Simulation summary

Calculations on LuZn3Hf3F21 (lutetium zinc hafnium fluoride) in Cmc21 with PBE0 yield a magnetic moment of 0.00 μB/atom.
Calculations on the (001) surface of SrAl3 in Cmcm with DFT-r2SCAN yield a surface energy of 0.93 J/m2.
With r²SCAN+rVV10, we obtain for HgCd3Se4 in P-43m (temperature: 300) a lattice thermal conductivity along c at 300 K by the Boltzmann equation in r2SCAN of 1.18 W/(m K).
Calculations on Fe3Al2Si3 (iron aluminum silicide) in P-4n2 with DFT-r2SCAN yield a density of 5.21 g/cm³, an energy above competing phases of 127 meV/atom and a cohesive energy of 4.56 eV/atom.